Calculated properties

NaCd4P3 in No. 166 by r2SCAN → atomic volume 22.8 Å^3/atom
MgPt3O4 in No. 12 by r2SCAN, from the Fermi surface → mean free-carrier plasma frequency ωpl 4.31 eV
La2Mg in No. 139 by isotropic Eliashberg theory in PBEsol → superconducting Tc within the isotropic approximation to Eliashberg theory 4.3 K
BaAl2 in No. 191 by r2SCAN → phonon-limited electrical resistivity at 300 K in the lowest-resistivity direction 47.92 uOhm cm, resistivity anisotropy ρ_max/ρ_min 3.64, electrical resistivity due to phonon scattering at 77 K, calculated with Ziman's formula and the r2SCAN functional 10.12 uOhm cm, temperature coefficient of the phonon-limited resistivity at 300 K in r2SCAN 0.37 % per K, Drude momentum relaxation time at T = 300 K calculated with r²SCAN 10.2 fs, unscreened plasma frequency ωp from the r²SCAN functional 2.75 eV
RbNbMoO6 in No. 5, no spin by r2SCAN → ρ_calc 4.36 g/cm3, cohesive energy per atom 5.82 eV/atom
K2IrTlH6 in No. 225 by GLLB-SC → computed Eg (GLLB-SC) 3.24 eV
PtInAl in No. 64 by r2SCAN → formation energy -0.73 eV/atom
CsAuSe4 in No. 12 by r2SCAN+rVV10 → atomic volume 30.2 Å^3/atom
CaMg5TlF in P4/nmm by the learned potential PET-MAD, at its own relaxed structure and not DFT's → MLIP-relaxed volume 21.93 Å^3/atom, formation energy from a machine learning potential at its own optimized geometries -0.868 eV/atom, energy relative to competing phases from a machine-learning potential at its own optimized geometries 30 meV atom⁻¹
YCI in No. 12 by r2SCAN+rVV10 → width of the transparency window above the lowest plasmon 0.35 eV, hyperbolic bandwidth 1.83 eV, C* 17, lightness index L* 55, a* 16, CIELAB b* 4
Pt4Be3 in No. 229 by r2SCAN → magnetic moment per atom 0.00 μB per atom
eta-Ta2N3 by r2SCAN → atomic volume 9.9 Å^3/atom
K2Zn(CO3)2 in No. 12 by r2SCAN → ρ_calc 3.31 g/cm3
BaBi2Sb in No. 123, wavelength: 532, thickness: 10 by PBEsol, for the best-conducting or the mean polarisation → lowest plasmon energy for the most conductive or the average polarisation 10.76 eV
TlSiH2Cl in No. 11 by DD-RSH-CAM with spin-orbit coupling → computed energy by which the lowest direct gap exceeds the band gap with the DD-RSH-CAM functional 0.08 eV
Cd3SiO5 in No. 215 by HSE06 → formation energy -1.63 eV/atom